Calculated properties

transition-state theory on rev-vdW-DF2//r2SCAN+rVV10 run on OH-covered SiO2 (0001) surface (α-quartz model) with 9.7 silanediol-type hydroxyls per nm², counted as OH, etch step (*O)2Si(OH)2 + HF(g) + H2O(g) → (*O)2SiF(OH) + H2O(g) + H2O(g) (HF replacing OH, with H2O as the proton's relay), 1.44 nm² cell (remark: r2SCAN+rVV10 missed its lab check on barriers; the products lie above the transition state) finished: log10 of the surface reaction rate constant in s⁻¹ at 25 °C, from the adsorbed state = -2.3, log10 of the surface reaction rate constant in s⁻¹ at 250 °C, from the adsorbed state = 3.3, log10 of the surface reaction rate constant in s⁻¹ at 600 °C, from the adsorbed state = 6.2
DFT (r2SCAN) run on amorphous 2:1:1 indium-gallium-zinc oxide, O atom (bonded to 2 In and 1 Ga; 3.79 Å from the defect) at an O vacancy holding one H (charge -1; as H on metal; the missing O was bonded to 1 Ga and 2 Zn; nearest metals Zn at 1.6 Å, Ga at 1.6 Å, Zn at 2.2 Å, Zn at 2.6 Å and In at 3.3 Å) (remark: not checked against measurements; a learned potential made the glass; the structure isn't a minimum in HSE06; it may ionize in a larger cell; metals trap two of the electrons, and in HSE06 such forms are almost never as stable as charge +1; without the cell's charged background, about 0.2 eV higher per unit of positive charge; with the core hole its sign may differ) finished: initial-state O 1s core-level binding energy shift relative to the O average in the defect-free film = -0.11 eV, ΔE_B(O 1s, initial state) with respect to the same site in the defect-free cell = -0.08 eV
DFT (r2SCAN) run on Rh (Fm-3m), Al-O pair (Al on Rh's site and interstitial O), 108-site supercell, 1.76 Å apart, sharing no host neighbours, O beside 3 Rh finished: minimum O-Rh distance = 1.95 Å
hybrid DFT (HSE06) run on H-decorated O vacancy near the interface of amorphous HfO2 on amorphous InGaZnO4, 1.0 Å into the amorphous InGaZnO4 from interface 1 (remark: one site in one model; includes a wider rearrangement of the stack; a lower structure may be missing; the passivant doesn't stay bonded at the defect; not checked against measurements) finished: binding energy of H relative to a free H atom (positive if bound), charge state +2 before and after binding = 1.33 eV, E_b(H) at E_F = E_V of a-InGaZnO4 (vs. free H atom, E_b > 0 means bound) = 5.68 eV, E_b(H) at E_F = midgap of a-InGaZnO4 (vs. free H atom, E_b > 0 means bound) = 4.37 eV, binding energy of H relative to a free H atom (positive if bound), Fermi level at the CBM of amorphous InGaZnO4 = 3.06 eV